[r2SCAN meta-GGA] Ni2Zr3Si3 in Cmcm: mean E_vac for a set of vacancies = 2.35 eV
[a learned potential, on a structure that the potential relaxed and DFT didn't] TaZr2MgCN3 in P4/mmm: volume of the MLFF-optimized structure without DFT optimization = 11.29 Å³ per atom, E_f (MLIP energy and geometry, not DFT-relaxed) = -1.394 eV per atom, machine-learned force field energy above the hull of competing phases (MLFF-optimised geometry, not optimised by DFT) = 59 meV atom⁻¹
[HSE06 hybrid DFT] lithium bichromate in Pnma: theoretical E_g (direct) = 4.16 eV
[r2SCAN+U] tungsten(IV) oxide (221) surface in P42/mnm: γ_surf = 1.74 J m-2
[r2SCAN meta-GGA] SrCa3O4 in Cmmm: cell volume per atom = 14.6 Å³ per atom
[r2SCAN meta-GGA] Ir5FeHf2B2 in P4/mbm: ρ = 17.13 g/cm³, decomposition energy (negative if stable) = 70 meV atom⁻¹, crystal binding energy relative to isolated atoms = 7.30 eV per atom, density of states at the Fermi level = 0.30 per eV per atom
[r2SCAN+U] Mo3NaKO10 in Pnma: E_form = -2.03 eV per atom
[HSE06 hybrid DFT] PtBr2F2 in Cmmm: theoretical VBM–CBM gap = 1.44 eV
[HSE06 hybrid DFT] MgCs2Cl4 in I4/mmm: theoretical E_g (direct) = 6.39 eV
[r2SCAN+rVV10] Sb3O4F7 in P21/m: decomposition energy (negative if stable) = 32 meV atom⁻¹
[r2SCAN+rVV10] RuPdSbTe3 (101) surface in Pm: γ_surf = 0.77 J m-2
[r2SCAN+rVV10] GeP2N4 in Pna21: bulk modulus = 97 GPa